Computed values

* Ca2B2O5 [P-1]: r2SCAN meta-GGA bulk modulus 91 GPa
* VMnO2(10-14) [R-3m, #166], slab: large: the study of adsorption in HSE06 (starting from r²SCAN's structures) adsorption energy of CO by HSE06 -1.01 eV
* InBa3As3 [Pnma, #62]: r²SCAN+rVV10 bulk modulus 35 GPa
* Heusler VFe2Si: r2SCAN meta-GGA theoretical band gap 0.00 eV
* Ta3Bi2Rb2CsO12 [R-3m, #166]: r2SCAN meta-GGA volume 19.7 Å³ per atom
* Bi3GeVMoO12 [Cc, #9]: r2SCAN meta-GGA bulk modulus 113 GPa
* HgPd8K3 [Cm, #8]: r2SCAN meta-GGA bulk modulus 78 GPa
* Au4Cu5Si(010) [Cmmm, #65]: r2SCAN meta-GGA surface energy 1.07 J/m²
* TcRu11O47Br [P1, #1]: optB86b-vdW volume 16.1 Å³ per atom
* PrSiC6(0001) [P6/mmm, #191]: r²SCAN+D4 work function 3.24 eV
* GaNbGe [Cmcm, #63]: r2SCAN meta-GGA formation energy -0.35 eV per atom
* Zn2AlSiPSe4 [C222]: r2SCAN meta-GGA net magnetic moment 0.00 μB per atom